{"formula": "amorphous In-Zn oxide (In:Zn = 1:2)", "case": "24 In atoms, defect-free, quenched sample 1", "xc": "r²SCAN", "remark": "not checked against measurements; a learned potential made the glass", "mean initial-state In 1s BE shift of the 13 atoms with 5 O nearest neighbors (vs. the overall In mean) [eV]": 0.05, "mean initial-state In 1s BE shift of the 11 atoms with 6 O nearest neighbors (vs. the overall In mean) [eV]": -0.06}
{"formula": "amorphous oxide with a metal composition of In:Ga:Zn = 10:1:1", "case": "60 In atoms, quenched structure 3, no defects", "xc": "r²SCAN", "remark": "not checked against measurements; a learned potential made the glass", "mean initial-state In 1s BE shift of the 4 atoms with 4 O nearest neighbors (vs. the overall In mean) [eV]": 0.28, "mean initial-state In 1s BE shift of the 22 atoms with 5 O nearest neighbors (vs. the overall In mean) [eV]": 0.09, "mean initial-state In 1s BE shift of the 31 atoms with 6 O nearest neighbors (vs. the overall In mean) [eV]": -0.09, "mean initial-state In 1s BE shift of the 3 atoms with 7 O nearest neighbors (vs. the overall In mean) [eV]": -0.08}
{"formula": "amorphous In-Zn mixed oxide with a molar In-to-Zn ratio of 1:3", "case": "18 In atoms, quenched structure 1, no defects", "xc": "r²SCAN", "remark": "not checked against measurements; a learned potential made the glass", "mean initial-state In 1s BE shift of the 8 atoms with 5 O nearest neighbors (vs. the overall In mean) [eV]": 0.09, "mean initial-state In 1s BE shift of the 9 atoms with 6 O nearest neighbors (vs. the overall In mean) [eV]": -0.11}
{"formula": "amorphous In-Zn mixed oxide with a molar In-to-Zn ratio of 1:5", "case": "12 In atoms, quenched structure 1, no defects", "xc": "r²SCAN", "remark": "not checked against measurements; a learned potential made the glass", "mean initial-state In 1s BE shift of the 8 atoms with 5 O nearest neighbors (vs. the overall In mean) [eV]": 0.09, "mean initial-state In 1s BE shift of the 4 atoms with 6 O nearest neighbors (vs. the overall In mean) [eV]": -0.17}
{"formula": "amorphous In-Ga-Zn oxide (In:Ga:Zn = 4:1:1)", "case": "48 In atoms, defect-free, quenched sample 1", "xc": "r²SCAN", "remark": "not checked against measurements; a learned potential made the glass", "mean initial-state In 1s BE shift of the 3 atoms with 4 O nearest neighbors (vs. the overall In mean) [eV]": 0.35, "mean initial-state In 1s BE shift of the 24 atoms with 5 O nearest neighbors (vs. the overall In mean) [eV]": 0.04, "mean initial-state In 1s BE shift of the 21 atoms with 6 O nearest neighbors (vs. the overall In mean) [eV]": -0.10}
{"formula": "amorphous-phase InGaZnO4", "case": "24 In atoms, quenched structure 8, no defects", "xc": "r²SCAN", "remark": "not checked against measurements; a learned potential made the glass", "mean initial-state In 1s BE shift of the 8 atoms with 5 O nearest neighbors (vs. the overall In mean) [eV]": 0.11, "mean initial-state In 1s BE shift of the 15 atoms with 6 O nearest neighbors (vs. the overall In mean) [eV]": -0.05}
{"formula": "amorphous In-Ga-Zn oxide (In:Ga:Zn = 2:2:1)", "case": "28 In atoms, defect-free, quenched sample 8", "xc": "r²SCAN", "remark": "not checked against measurements; a learned potential made the glass", "mean initial-state In 1s BE shift of the 10 atoms with 5 O nearest neighbors (vs. the overall In mean) [eV]": 0.09, "mean initial-state In 1s BE shift of the 17 atoms with 6 O nearest neighbors (vs. the overall In mean) [eV]": -0.08}
{"formula": "amorphous oxide with a metal composition of In:Ga:Zn = 1:2:1", "case": "18 In atoms, quenched structure 3, no defects", "xc": "r²SCAN", "remark": "not checked against measurements; a learned potential made the glass", "mean initial-state In 1s BE shift of the 7 atoms with 5 O nearest neighbors (vs. the overall In mean) [eV]": 0.09, "mean initial-state In 1s BE shift of the 11 atoms with 6 O nearest neighbors (vs. the overall In mean) [eV]": -0.06}